Hf3Co2Ga4 (P-6) by r²SCAN => fractional change in magnetic moment per fractional change in volume 2.87, hydrostatic bulk modulus 148 GPa